DFT results

* SrPd4Ge12 (space group Im-3): r²SCAN 11 component of the elastic stiffness tensor in Voigt notation 127 GPa, 12 component of the elastic stiffness tensor in Voigt notation 82.9 GPa, 44 component of the elastic stiffness tensor in Voigt notation 4.8 GPa
* Ni(NH3)2C2O4 (space group C2/c): r2SCAN+U+rVV10 46 component of the elastic stiffness tensor in Voigt notation -5.9 GPa
* In3AlN4 (space group Cm): r²SCAN 44 component of the elastic stiffness tensor in Voigt notation 65.3 GPa, 55 component of the elastic stiffness tensor in Voigt notation 75.1 GPa, 66 component of the elastic stiffness tensor in Voigt notation 60.8 GPa, 15 component of the elastic stiffness tensor in Voigt notation 16.0 GPa, 25 component of the elastic stiffness tensor in Voigt notation -6.8 GPa, 35 component of the elastic stiffness tensor in Voigt notation -4.2 GPa
* Ga7Al (space group Fm-3m): r²SCAN (remark: elastically unstable) 11 component of the elastic stiffness tensor in Voigt notation 57.2 GPa, 12 component of the elastic stiffness tensor in Voigt notation 62.9 GPa, 44 component of the elastic stiffness tensor in Voigt notation 3.3 GPa